Simulation summary

| formula | symmetry | case | functional | remark | result |
|---|---|---|---|---|---|
| monoclinic HfO2 | P21/c | In on Hf's site next to a vacancy of O, charge +2, spin 1/2, on the O site with 3 Hf at a mean 2.08 Å, about C1 symmetry, nucleus: In with 6 O at 2.09 to 2.22 Å, part of the defect, 2.2 Å from the atom with the most spin | DD-PBE0 on HSE06 geometries | the isotropic part lacks core polarization | ¹¹⁵In isotropic hyperfine constant -124 MHz; axial hyperfine parameter b for indium-115 (with A∥ = a + 2b) 2.27 MHz |
| Au (gold) | Fm-3m | O hopping between interstitial positions, exposed to H2O and H2 at 1 bar each, extrapolated from infinite dilution, ignoring compound formation | r2SCAN+rVV10 + harmonic transition-state theory on rescaled r2SCAN geometries and vibrations | the same calculation in r2SCAN missed its lab check on diffusivities | log10 permeability in atoms/(m·s) at 100 °C -33.1; log10 permeability in atoms/(m·s) at 400 °C -9.0; log10 permeability in atoms/(m·s) at 800 °C 2.3 |
| gaseous GaMe2F | - | name: fluorodimethylgallium | binary-encounter-Bethe (BEB) theory on Hartree-Fock orbitals with an ωB97M-V threshold | not checked against measurements | Maxwellian EII rate coefficient at kT_e = 2 eV 1.2e-16 m³/s; Maxwellian EII rate coefficient at kT_e = 3 eV 1.2e-15 m³/s; Maxwellian EII rate coefficient at kT_e = 5 eV 9e-15 m³/s; Maxwellian EII rate coefficient at kT_e = 10 eV 5.4e-14 m³/s |
| H2S on bare CoSi2(111) terminated by a Si-Co-Si trilayer | - | not dissociated, surface concentration 0.91E14 cm-2 | r2SCAN+rVV10 | not checked against measurements; at best metastable, as a reacted form is lower in r2SCAN+rVV10 | Ead (negative values indicate attraction to the surface) -0.83 eV |
| amorphous SiO2 with 4.1 OH per nm² | - | reaction O-H* + Si2Cl6 → O-Si(SiCl3)Cl2* + HCl, 1.45 nm² cell | r2SCAN+rVV10 | not checked against measurements; one patch of a glass that a learned potential made; the slab has a lower form | reaction energy from the separated reactants to the adsorbed products -0.94 eV; reaction energy between isolated reactants and isolated products -0.55 eV; reaction energy for desorption of the gaseous product 0.39 eV |
| β-Si3N4(0001) surface terminated with 6.0 NH2 and 6.0 NH per nm² | - | band of the rock of CH3 bonded to C (mixed with the rock of CH2 bonded to C and N; the 3rd highest in wavenumber of 3 such; 2 modes per cell) at the reacting site after the step N-H* + Hf(NEtMe)4 → N-Hf(NEtMe)3* + HNEtMe, cell area 1.5 nm² | r2SCAN+rVV10 | not checked against measurements; the product may have lower forms | per-cell infrared absorption intensity for light polarized normal to the surface 3.1 km/mol |
| am-InGaZnO4 with a surface OH concentration of 6.9 per nm² | - | O atom (bonded to C, and to Ga of the surface) of intact adsorbed HCOOH, adsorbate coverage of 0.86 per nm² | r2SCAN on r2SCAN+rVV10 geometries | one small patch, and a learned potential made the glass; the surface is metastable, as it has a lower form | initial-state Bader charge of O (no core hole) -1.26 e; Bader charge of O with the core hole (hole charge included) -0.72 e; change in adsorbate Bader electron population from the ground state to the core-hole state (overestimates electron transfer) 0.23 |
| N2H4* → NH2NH* + H* on Rh(111) precovered with 7.9 NH/nm² | - | surface cell area 1.01 nm² | r2SCAN+rVV10//rev-vdW-DF2 | not checked against measurements; the layer rearranges into a higher form than its reference, and a lower one may exist; the slab's lower magnetic state isn't used | ΔE_rxn (species adsorbed separately) 0.62 eV |
| interstitial H at the metastable form of the coincidence interface of C54 TiSi2(001) with N-terminated wurtzite AlN(000-1) | - | one solute atom per 0.79 nm², matched at 4:9 surface cells, rotated by 0.1°, AlN strained by 2.5% and 1.9%, with a the shortest axis and c the longest | GGA-PBEsol | not checked against measurements; an idealized interface, with no sites tried inside the AlN; the clean interface may be only metastable | lowest segregation energy relative to an interstitial site in bulk TiSi2 (negative = favored) -0.79 eV |
| BH3 + Br → BH2 + HBr reaction with all species adsorbed on Mo(110) | - | - | rev-vdW-DF2 | not checked against measurements | ΔE_rxn (species adsorbed separately) 2.36 eV |
| Be-substituted Zn0.67Mg0.33O in the zinc blende structure, with a Be cation site fraction of 8.33% | - | zero pressure, one Zn28Mg16Be4O48 SQS | r²SCAN | not checked against measurements | total energy relative to the wurtzite structure 22.3 meV per formula unit |
| Ru (ruthenium) | Fm-3m | Ru-site Cu at the (111) ISF | r2SCAN (VASP) | - | V_rel (far from the fault) -1.2 Å^3 |